{"compound": "MoH2(cyclo[CCHCHCHCH])Cp adsorbed on Mo(111)", "method": "rev-vdW-DF2", "q_ads (Bader) [e]": -1.79, "work function shift on adsorption at 1 adsorbate per 1.55 nm² [eV]": -0.35, "harmonic ν_max of the adsorbate [cm⁻¹]": 3139}
{"compound": "(Ca, Ti)-codoped w-Al₀.₆₇Sc₀.₃₃N with Ca on 4.17% and Ti on 4.17% of cation sites", "system": "0 GPa, Al₂₈Sc₁₆Ti₂Ca₂N₄₈ quasirandom supercell, single configuration", "method": "DFT-PBEsol", "remark": "not checked against measurements", "a-axis length [Å]": 3.310, "lattice constant c [Å]": 4.974}
{"compound": "unsupported (101) nanosheet comprising 8 cationic layers of orthorhombic Pca21-HfO₂", "system": "polarization axis c, -3% applied biaxial strain, 1 OH⁻ bound to the positively poled surface and as many H⁺ to the negatively poled one per 34 Å² cell", "method": "r²SCAN+rVV10", "remark": "not checked against measurements", "interlayer separation Δz between cation planes 1 and 2 (plane 1 at the positive polar surface) [Å]": 1.715, "interlayer separation Δz between cation planes 2 and 3 (plane 1 at the positive polar surface) [Å]": 1.841, "interlayer separation Δz between cation planes 3 and 4 (plane 1 at the positive polar surface) [Å]": 1.866, "interlayer separation Δz between cation planes 4 and 5 (plane 1 at the positive polar surface) [Å]": 1.864, "interlayer separation Δz between cation planes 5 and 6 (plane 1 at the positive polar surface) [Å]": 1.839, "interlayer separation Δz between cation planes 6 and 7 (plane 1 at the positive polar surface) [Å]": 1.945}
{"compound": "wet-chemical Si-H bond oxidation by aqueous H₂O₂ in a SiH(GeH₃)F-H cluster representing SiGe", "system": "stepwise oxidative pathway, 1 M etchant, 3 added explicit waters", "method": "ωB97M-V/SMD//B3LYP-D4", "remark": "this method missed its lab check", "gas-phase electronic energy component of the Gibbs free energy of activation at 25 °C [kJ/mol]": 56.3, "continuum solvation contribution to the Gibbs energy of activation at 25 °C [kJ/mol]": -1.8, "zero-point vibrational energy (ZPVE) contribution to the Gibbs energy of activation at 25 °C [kJ/mol]": 0.2, "thermal contribution to the activation enthalpy (excluding zero-point energy) at 25 °C [kJ/mol]": -0.3, "entropy correction (-TΔS) to the Gibbs activation energy at 25 °C [kJ/mol]": 49.8}
{"compound": "the aqueous cleavage of the Si-C bond of Si(OH)3-C≡CH (a cluster model of a low-k film, as made or after a plasma) by HF", "system": "3 further explicit waters, etchant at 1 mol/L, associative path", "method": "r²SCAN-D4/SMD//B3LYP-D4", "remark": "this method missed its lab check", "Gibbs energy change ΔG for forming the prereaction complex from the separated reactants at 25 °C [kJ/mol]": 11.0, "relative Gibbs free energy of TS1 (Si-F bond forming and 2 H transfers, 25 °C, separated reactants set to zero) [kJ/mol]": 48.2, "Gibbs free energy of the intermediate (adduct) relative to the separated reactants at 25 °C [kJ/mol]": 26.4, "G(TS2) − ΣG(isolated reactants) for Si–C breaking with 2 H transfers at 25 °C [kJ/mol]": 75.2, "Gibbs free energy of the product complex relative to the separated reactants at 25 °C [kJ/mol]": -66.2}
{"compound": "CH₃C(C)CHC(CH₃)CHO(ads) → CH₃C(C)CC(CH₃)CHO(ads) + H(ads) on the Ru(10-11) surface", "method": "r²SCAN+rVV10//rev-vdW-DF2", "remark": "the same calculation in rev-vdW-DF2 missed its lab check", "activation barrier relative to the adsorbed reactant [eV]": 0.68}
{"compound": "zinc-blende Ge₀.₅Si₀.₅", "system": "point defect Alᵢ, each chemical potential set to the energy per atom of the pure element", "method": "rev-vdW-DF2 with HSE06 band edges", "remark": "a lower state may be missing; not checked against measurements", "formation energy ΔEf with the Fermi level at the center of the bandgap [eV]": 2.70, "lowest-formation-energy charge state at midgap [e]": 1}
{"compound": "free pair of neutral cobalt and thallium atoms", "system": "zero of energy at infinitely separated atoms, lowest electronic state obtained", "method": "scalar-relativistic PBE0", "remark": "not checked against measurements", "energy relative to the separated atoms at R = 0.35 Å [eV]": 7766.2, "energy relative to the separated atoms at R = 0.4 Å [eV]": 5294.0, "energy relative to the separated atoms at R = 0.45 Å [eV]": 3737.6, "energy relative to the separated atoms at R = 0.5 Å [eV]": 2699.7, "energy relative to the separated atoms at R = 0.6 Å [eV]": 1439.1, "energy relative to the separated atoms at R = 0.7 Å [eV]": 797.2}